Computed values

According to DFT-PBEsol, PbCrF6 (R-3, No. 148) (remark: doubtful) has a maximum site-projected spin moment of 1.621 μB.
At the DFT-HSE06 level, La2TiN2Se2 (I4/mmm, No. 139) shows a computed band gap of 0.99 eV.
According to WC, Pd3Fe2Co (Cm) has a N(E) within ~0.2 eV of E_F of 0.802 states/eV per atom, a spin polarization ratio near the Fermi energy of -61.19 % and a maximum site-projected spin moment of 2.855 μB.
At the DFT-HSE06 level, MnNi2In3 (P4/mmm, No. 123) (at 4.5 GPa) shows a V/N of 15.9 Å³ per atom.
According to DFT-PBEsol, Mn2Ir2Co2GaSi (P-4m2, No. 115) (+0.75% biaxial strain in the (001) plane) has a N(E) within ~0.2 eV of E_F of 0.369 states/eV per atom, a spin polarization ratio near the Fermi energy of 94.82 %, a maximum site-projected spin moment of 3.267 μB, a total energy per atom referenced to zero strain of 0.938 meV per atom and a mean biaxial stress (tension positive) of 1.699 GPa.
According to SevenNet-0 (machine-learned potential), La3LuSc2O9 (P3m1) has a lowest zone-center optical phonon frequency (negative if imaginary) of 40.36 cm-1.
At the DFT-PBEsol level, KNaSrCaI6 (R3, No. 146) (-2% uniaxial strain along [11-20]) shows a V/N of 42.2 Å³ per atom.
According to v2-sregTM, ordered Nb3In0.5Ga0.5 (Pm-3, No. 200) (-1.2% uniaxial strain along [111]) (remark: doubtful: the cells may differ in a second way, such as a distortion that only some of them made, so their differences needn't come from the stated change) has a N(E) within ~0.2 eV of E_F of 1.377 states/eV per atom.
At the DFT-PBEsol level, KAg2SbCl6 (R3) shows a formation enthalpy of -0.93 eV/atom.
According to WC, Pd3Cu3Au2 (Cmmm, No. 65) has a V/N of 14.2 Å³ per atom.
According to DFT-r2SCAN, VAg3 (Pm-3m, No. 221) has a formation enthalpy of 0.26 eV/atom.
According to PET-OMat-S (machine-learned potential), Li2HgSiS2Se2 (Aem2, No. 39) has a formation enthalpy of -0.79 eV/atom.
At the PBEsol+D3(BJ) level, Cs2AuSb (Cmcm, No. 63) (remark: doubtful: it relaxed to a cell whose proportions differ from the given one's by over 8%) shows an arithmetic mean of the Voigt and Reuss shear moduli of 7.16 GPa, an E_Hill of 19.46 GPa, a ν_H of 0.360, a longitudinal sound speed in the polycrystalline material of 2.192 km/s, a transverse sound velocity v_t of the polycrystalline aggregate of 1.026 km/s and a Debye temperature from elastic wave velocities of 104.4 K.
According to DFT-r2SCAN, Sr3LaTa2Fe2O12 (P1) (spins ferromagnetic) has a N(E) within ~0.4 eV of E_F of 0.159 states/eV per atom, a spin polarization ratio near the Fermi energy of -100 % and a maximum site-projected spin moment of 3.843 μB.
At the MACE-MPA-0 (machine-learned potential) level, Ba2MnSO6 (P4/mmm, No. 123) (remark: not the ground state) shows a V/N of 13.3 Å³ per atom.
According to DFT-r2SCAN, La2MnIr3P4 (P-4m2) has a N(E) within ~0.2 eV of E_F of 0.413 states/eV per atom, an arithmetic mean of the Voigt and Reuss shear moduli of 86.12 GPa, an E_Hill of 220.9 GPa, a C11 of 295.6 GPa, a C12 of 124.5 GPa and a C13 of 108.7 GPa.